Computed values

a-InGaZnO<sub>4</sub> (cooling rate 3 K/ps), O atom (bonded to 2 In and 2 Zn; 3.17 Å from the defect) at interstitial H (charge +1; as a hydroxyl; nearest metals Zn at 2.4 Å, Zn at 2.4 Å, In at 2.6 Å, Zn at 2.7 Å and In at 2.9 Å)
functional: DFT-r2SCAN
remark: not checked against measurements; a learned potential made the glass; without the cell's charged background, about 0.2 eV higher per unit of positive charge; with the core hole its sign may differ
ΔE<sub>B</sub>(O 1s, initial state) with respect to the pristine-film O average: 0.31 eV
O 1s binding energy shift in the initial-state approximation, relative to the same atom without the defect: -0.05 eV

In-Ga-Zn oxide (amorphous, 4:1:1 metal atomic ratio), O atom (bonded to 2 In and 1 Ga; 3.91 Å from the defect) at an O vacancy holding two H (charge +2; as one H on metal and a hydroxyl; the missing O was bonded to 4 In; nearest metals In at 2.1 Å, In at 2.2 Å, In at 2.3 Å, In at 2.7 Å and In at 3.6 Å)
functional: DFT-r2SCAN
remark: not checked against measurements; a learned potential made the glass; includes a lasting rearrangement of the glass; without the cell's charged background, about 0.2 eV higher per unit of positive charge; with the core hole its sign may differ
ΔE<sub>B</sub>(O 1s, initial state) with respect to the pristine-film O average: -0.22 eV
O 1s binding energy shift in the initial-state approximation, relative to the same atom without the defect: 0.01 eV

In-Ga-Zn oxide (amorphous, 3:2:1 metal atomic ratio), O atom (bonded to 3 In and 1 Ga; 3.29 Å from the defect) at an O vacancy (charge 0; the missing O was bonded to 2 In and 1 Ga; nearest metals In at 1.8 Å, In at 2.3 Å, Ga at 2.6 Å, Ga at 3.0 Å and Ga at 3.3 Å)
functional: DFT-r2SCAN
remark: not checked against measurements; a learned potential made the glass; it may ionize in a larger cell; with the core hole its sign may differ
ΔE<sub>B</sub>(O 1s, initial state) with respect to the pristine-film O average: 0.02 eV
O 1s binding energy shift in the initial-state approximation, relative to the same atom without the defect: -0.29 eV

In-Ga-Zn oxide (amorphous, 1:1:2 metal atomic ratio), O atom (bonded to 1 Ga and 3 Zn; 3.81 Å from the defect) at an O vacancy holding one H (charge +1; as H on metal; the missing O was bonded to 1 In and 2 Zn; nearest metals Zn at 1.8 Å, In at 2.0 Å, Zn at 2.8 Å, Zn at 2.9 Å and Zn at 3.0 Å)
functional: DFT-r2SCAN
remark: not checked against measurements; a learned potential made the glass; without the cell's charged background, about 0.2 eV higher per unit of positive charge; with the core hole its sign may differ
ΔE<sub>B</sub>(O 1s, initial state) with respect to the pristine-film O average: -0.05 eV
O 1s binding energy shift in the initial-state approximation, relative to the same atom without the defect: 0.12 eV

amorphous In-Ga-Zn oxide (In:Ga:Zn = 2:1:1), O atom (of a hydroxyl; neighbours Zn at 2.10 Å (which has 4 O), In at 2.21 Å (5 O), In at 2.28 Å (5 O); H at 1.007 Å; 1.01 Å from the defect) at interstitial H (charge +1; as a hydroxyl; nearest metals Ga at 2.5 Å, Zn at 2.6 Å, In at 2.7 Å, Zn at 2.8 Å and In at 3.0 Å)
functional: DFT-r2SCAN
remark: not checked against measurements; a learned potential made the glass; includes a lasting rearrangement of the glass; without the cell's charged background, about 0.2 eV higher per unit of positive charge; with the core hole its sign may differ
ΔE<sub>B</sub>(O 1s, initial state) with respect to the pristine-film O average: 0.70 eV
O 1s binding energy shift in the initial-state approximation, relative to the same atom without the defect: 1.12 eV

amorphous Ga<sub>2</sub>O<sub>3</sub>, O atom (bonded to 3 Ga; 2.67 Å from the defect) at an O vacancy holding two H (charge 0; as two H on metals; the missing O was bonded to 3 Ga; nearest metals Ga at 1.6 Å, Ga at 1.8 Å, Ga at 2.7 Å, Ga at 2.8 Å and Ga at 3.4 Å)
functional: DFT-r2SCAN
remark: not checked against measurements; a learned potential made the glass; with the core hole its sign may differ
ΔE<sub>B</sub>(O 1s, initial state) with respect to the pristine-film O average: -0.11 eV
O 1s binding energy shift in the initial-state approximation, relative to the same atom without the defect: -0.33 eV

amorphous In2O3, O atom (neighbours In at 2.07 Å (which has 4 O), In at 2.13 Å (5 O), In at 2.16 Å (5 O); 2.73 Å from the defect) at an O vacancy holding two H (charge 0; as two H on metals; the missing O was bonded to 4 In; nearest metals In at 2.0 Å, In at 2.1 Å, In at 2.9 Å, In at 3.2 Å and In at 3.6 Å)
functional: DFT-r2SCAN
remark: not checked against measurements; a learned potential made the glass; the structure isn't a minimum in HSE06; with the core hole its sign may differ
ΔE<sub>B</sub>(O 1s, initial state) with respect to the pristine-film O average: -0.32 eV
O 1s binding energy shift in the initial-state approximation, relative to the same atom without the defect: -0.77 eV

a-Ga-Zn-O (cation ratio Ga:Zn = 2:1), O atom (bonded to 1 Ga and 3 Zn; 2.96 Å from the defect) at an O vacancy (charge +2; the missing O was bonded to 1 Ga and 2 Zn; nearest metals Ga at 1.9 Å, Zn at 2.9 Å, Ga at 2.9 Å, Zn at 3.0 Å and Zn at 3.1 Å)
functional: DFT-r2SCAN
remark: not checked against measurements; a learned potential made the glass; without the cell's charged background, about 0.2 eV higher per unit of positive charge; with the core hole its sign may differ
ΔE<sub>B</sub>(O 1s, initial state) with respect to the pristine-film O average: 0.08 eV
O 1s binding energy shift in the initial-state approximation, relative to the same atom without the defect: 0.36 eV

amorphous In-Ga-Zn oxide (In:Ga:Zn = 1:2:1), O atom (bonded to 1 Ga and 3 Zn; 3.49 Å from the defect) at interstitial H (charge -1; as a hydroxyl; nearest metals Ga at 2.5 Å, Ga at 2.6 Å, Ga at 2.6 Å, Ga at 2.6 Å and In at 2.6 Å)
functional: DFT-r2SCAN
remark: not checked against measurements; a learned potential made the glass; metals trap two of the electrons, and in HSE06 such forms are almost never as stable as charge +1; without the cell's charged background, about 0.2 eV higher per unit of positive charge; with the core hole its sign may differ
ΔE<sub>B</sub>(O 1s, initial state) with respect to the pristine-film O average: -0.44 eV
O 1s binding energy shift in the initial-state approximation, relative to the same atom without the defect: -0.07 eV

a-In-Ga-O (cation ratio In:Ga = 3:1), O atom (bonded to 3 In and 1 Ga; 3.78 Å from the defect) at an O vacancy (charge +2; the missing O was bonded to 3 In; nearest metals In at 2.3 Å, In at 2.4 Å, In at 2.5 Å, In at 2.8 Å and Ga at 3.7 Å)
functional: DFT-r2SCAN
remark: not checked against measurements; a learned potential made the glass; without the cell's charged background, about 0.2 eV higher per unit of positive charge; with the core hole its sign may differ
ΔE<sub>B</sub>(O 1s, initial state) with respect to the pristine-film O average: 0.63 eV
O 1s binding energy shift in the initial-state approximation, relative to the same atom without the defect: 0.22 eV

amorphous In-Ga-Zn oxide (In:Ga:Zn = 1:1:4), O atom (bonded to 2 In, 1 Ga and 1 Zn; 3.72 Å from the defect) at interstitial H (charge +1; as a hydroxyl; nearest metals Zn at 2.3 Å, Ga at 2.5 Å, Zn at 2.5 Å, In at 2.6 Å and Zn at 2.9 Å)
functional: DFT-r2SCAN
remark: not checked against measurements; a learned potential made the glass; includes a lasting rearrangement of the glass; without the cell's charged background, about 0.2 eV higher per unit of positive charge; with the core hole its sign may differ
ΔE<sub>B</sub>(O 1s, initial state) with respect to the pristine-film O average: 0.34 eV
O 1s binding energy shift in the initial-state approximation, relative to the same atom without the defect: 0.12 eV

amorphous Ga-Zn oxide (Ga:Zn = 5:1), O atom (bonded to 3 Ga; 2.77 Å from the defect) at interstitial H (charge -1; as H on metal; nearest metals Ga at 1.7 Å, Ga at 2.0 Å, Ga at 2.2 Å, Ga at 2.7 Å and Ga at 2.9 Å)
functional: DFT-r2SCAN
remark: not checked against measurements; a learned potential made the glass; usually not the lowest form at this charge; without the cell's charged background, about 0.2 eV higher per unit of positive charge; with the core hole its sign may differ
ΔE<sub>B</sub>(O 1s, initial state) with respect to the pristine-film O average: -0.04 eV
O 1s binding energy shift in the initial-state approximation, relative to the same atom without the defect: -0.03 eV